Simulation summary

| compound | symmetry | case | functional | remark | result |
|---|---|---|---|---|---|
| [Ir(NH3)2(H2O)4]³⁺ complex in water | - | singlet state, octahedral geometry | ωB97M-V/SMD//B3LYP-D4 with no outer waters | - | intrinsic atomic orbital partial charge on iridium 1.30 e; average ammine ligand charge (IAO) 0.37 e; average IAO charge per water ligand 0.24 e; maximum hydrogen IAO charge 0.457 e |
| InGaZnO4 (amorphous, quench rate = 270 K/ps) | - | O atom (bonded to 1 In and 2 Ga at 1.86 to 2.09 Å), quenched structure 3, no defects | r²SCAN | such values missed their lab check; a learned potential made the glass | C_Q(¹⁷O) 5.64 MHz; asymmetry ηQ of the quadrupole coupling tensor 0.07 |
| bare (111) face of copper | - | tetraisopropoxohafnium adsorbed, 1.48 nm² supercell | r2SCAN+rVV10 | - | Δμ per cell on adsorption (positive for positive end outward) 1.06 e Å; work function change upon adsorption -1.30 eV; zero-point energy (ZPE) contribution to the adsorption energy -0.04 eV; harmonic-limit adsorption entropy at 250 °C, 1 bar -228 J/(mol K) |
| Si(100)-(2×1) with H-Si-Si-H surface dimers (one H per dimer atom) | - | reaction Si-H* + Mo(C6H6)2 → Si-Mo(C6H6)(C6H6·H)*, supercell area 1.18 nm², p_gas = 10 Pa | transition-state theory on optB88-vdW//r2SCAN+rVV10 | r2SCAN+rVV10 missed its lab check on sticking probabilities; a lower path may exist; a structure isn't fully relaxed; with estimated vibrations | log10 of net reaction events per site per second at 150 °C, disregarding competing reactions -16.1; log10 of net reaction events per site per second at 250 °C, disregarding competing reactions -12.9; log10 of net reaction events per site per second at 350 °C, disregarding competing reactions -10.6; log10 of net reaction events per site per second at 450 °C, disregarding competing reactions -9.3 |
| reaction Al(C2H5)3* → Al(C2H5)2* + C2H5* on Al/Ni-terminated NiAl(110) precovered with 5.3 C2H5 per nm² | - | surface cell area 0.94 nm² | r2SCAN+rVV10//rev-vdW-DF2 | the same calculation in rev-vdW-DF2 missed its lab check on clean surfaces' barriers; the layer rearranges into a lower form than its reference; an adsorbed state may be short-lived; counts from the reactant's rearranged layer; the top may be too high, as its layer is in a higher form than the reactant's | Ea from the adsorbed reactant 1.57 eV |
| amorphous 2:1:3 indium-gallium-zinc oxide | - | O atom (bonded to 1 In, 2 Ga and 1 Zn; 2.74 Å from the defect) at an O vacancy (charge +2; the missing O was bonded to 2 In and 1 Zn; nearest metals Zn at 2.1 Å, In at 2.2 Å, In at 2.3 Å, In at 3.3 Å and Zn at 3.5 Å) | LAK on r2SCAN geometries | such values missed their lab check; a learned potential made the glass | C_Q(¹⁷O) 3.37 MHz |
| Mo(110), with half a layer of O in threefold hollows (2×1) | - | C atom (bonded to H, O and C, and to 2 Mo of the surface) of intact adsorbed MeCHO, coverage 0.89 per nm² | r2SCAN ΔSCF on r2SCAN+rVV10 geometries | - | C 1s BE (vs. EF, one-point calibration to experiment) 284.89 eV |
| amorphous MoO3 with an OH density of 4.1 nm⁻², as a model of native Mo oxide | - | reaction OH* + BuSH → SBu* + H2O (BuSH = butanethiol), supercell area 1.46 nm², p_gas = 10 Pa | transition-state theory on HSE06-D3(BJ)//r2SCAN+rVV10 | r2SCAN+rVV10 missed its lab check on sticking probabilities; one patch of a glass that a learned potential made; with estimated vibrations | log10 of net reaction events per site per second at 150 °C, disregarding competing reactions -10.5; log10 of net reaction events per site per second at 250 °C, disregarding competing reactions -8.0; log10 of net reaction events per site per second at 350 °C, disregarding competing reactions -6.3; log10 of net reaction events per site per second at 450 °C, disregarding competing reactions -5.0 |
| OH-terminated α-cristobalite SiO2(101) (4.9 single silanols/nm²) | - | etch step (*O)3Si(OH) + HCl(g) → (*O)3SiCl + H2O(g) (HCl replacing OH), 1.63 nm² surface cell | ωB97M-V//r2SCAN+rVV10 with a CCSD(T) cluster correction | r2SCAN+rVV10 missed its lab check on barriers | intrinsic barrier from the adsorbed state 0.97 eV; transition-state energy relative to the separated reactants 0.66 eV; transition-state energy relative to the adsorbed products 0.70 eV; overall activation barrier including product desorption (maximum energy increase from any state to a subsequent one) 1.00 eV |
| Hf0.5Zr0.5O2:Zn (Pca2₁, 3.12% cation-site substitution, 1.56% of O sites vacant for charge balance) | - | (001) layer strained biaxially by -2%, random alloy modelled by a single Zr16Hf15ZnO63 SQS, no domain walls, long axis as 1 and polarization direction as 3, fluorite taken as the nonpolar reference | r²SCAN | not checked against measurements | stiffness matrix element C11 423 GPa; stiffness matrix element C22 392 GPa; stiffness matrix element C33 415 GPa; stiffness matrix element C23 148 GPa; stiffness matrix element C13 131 GPa; stiffness matrix element C12 184 GPa |
| P42/nmc tetragonal ZrO2, La on 12.5% of cation sites, compensating O vacancies on 3.12% of O sites | - | film constrained in plane to the (111) net of the polar phase, biaxially strained by -2%, own lowest-energy orientation, alloy modeled by one Zr28La4O62 SQS | r²SCAN | not checked against measurements; the tetragonal cell is distorted, and is tetragonal only on average | direction-averaged optical permittivity 4.95 |
| β-Si3N4(0001) surface with 6.0 NH2 and 6.0 NH groups per nm² | - | Cl atom (bonded to Al; accepting 2 H bonds from N) of intact adsorbed AlMe2Cl, θ = 0.67 nm⁻² | r2SCAN+rVV10 | - | bond length d(Cl-Al) 2.19 Å; min. accepted H-bond length (H···A, donor N) 2.42 Å; height above the topmost non-hydrogen atom of the adsorbate-free surface 2.4 Å |
| orthorhombic hafnia | Pca2_1 | Ru(Hf) | DD-RSH-CAM | less sure for a partly filled d or f shell | charge-state transition level (2-/4-) referenced to the VBM 5.69 eV; charge-state transition level (2-/4-) under the CBM 1.42 eV |
| vacuum-separated ZrO2 (211) slab containing 5 cation planes and constructed from the antipolar orthorhombic structure (space group Pbca) | - | indices based on a 10.1 × 5.3 × 5.1 Å unit cell, +3% in-plane biaxial strain, no adsorbates | one-shot HSE06 on r2SCAN+rVV10 orbitals and geometries | not checked against measurements | E_surf (mean of both faces, relative to the equally strained crystal) 1.17 J/m^2; energy difference ΔE relative to the undeformed monoclinic (P21/c) bulk crystal 481.0 meV per cation; energy of the equally strained parent crystal relative to the unstrained bulk monoclinic (P21/c) phase 127.4 meV per cation |
| Mo single atom + V_S(top) + V_S(bottom), nearest pair, in free-standing 1T-PtS2 monolayer | - | - | r2SCAN+rVV10 | this method missed its lab check; includes a lasting relaxation of the sheet; the empty opening is metastable | ETS (through-sheet penetration, free atom = 0) -3.26 eV; energy of the penetration transition state referenced to bulk Mo 2.73 eV; energy difference between the penetration transition state and an adatom on the pristine sheet, positive if the transition state is higher -1.34 eV |
| antipolar Pbca phase of ZrO2 with 6.25% Ge substitution on the cation sublattice | - | film constrained in plane to the (111) net of the polar phase, biaxially strained by -2%, own lowest-energy orientation, alloy modeled by one Zr30Ge2O64 SQS | PBEsol | not checked against measurements | computed E_gap (counting any defect levels) 3.34 eV |